We ran r2SCAN+rVV10 on SiMe3(OMe) adsorbed on α-cristobalite SiO2(101) with 2.4 OSiMe3 and 2.4 OH per nm² (adsorbed as the whole molecule, 0.61 per square nanometre) (remark: distant slab atoms move, so it may depend on the cell's size; one of several forms of this termination) and found that its length of the shortest O-H···O H-bond, measured from the surface H atom to the acceptor is 1.70 Å, its largest change in carbon-oxygen bond length on adsorption is 0.015 Å and its largest change in silicon-oxygen bond length on adsorption is 0.014 Å.